Calculated properties

Experiment gives K2Mg(CO3)2 (amorphous) a density of 2.39 g/cm³ (glass). K2Mg(CO3)2 (Cm) was studied in DFT (r2SCAN), where its volumetric mass density equals 2.57 g/cm3, its formation energy with respect to competing phases equals 67 meV per atom and its cohesive energy Ec equals 5.24 eV/atom.
Within DFT (r2SCAN), FeNi2Zn (I4/mmm) is found to have an elastic shear modulus of 79 GPa and a modulus of elasticity of 208 GPa.